Al1 F4 Li1, (110) film, about 9 Å thick / PBEsol / conduction band minimum below the vacuum level: 3.05 eV
ordered PbSi1.5Ge2.5 (I-4m2, no. 119) / PBEsol / lattice constant a: 4.101 angstrom / c lattice constant: 29.60 angstrom / ρ_calc: 5.750 g/cm³ / mean nearest-neighbour distance: 2.485 angstrom / average distance from Pb to its 4 nearest neighbors: 2.672 angstrom